Calculated properties

r²SCAN gives the monoclinic CuCd$_{2}$InSe$_{4}$ (010) surface in Cm, No. 8 (6.3 Å thick layer) a ⟨d$_{NN}$⟩ of 2.484 Å, a geometric slab thickness excluding atomic radii of 4.741 Å and a minimum nearest-neighbour distance of 2.369 Å.
GGA-PBEsol predicts that a P atom occupying a Sb lattice site (PSb) in hexagonal Sc$_{2}$SbBi in P6$_{3}$/mmc, No. 194 (with 12.5% phosphorus) has a DOS within ~0.4 eV of E$_{F}$ of 0.323 states/eV per atom.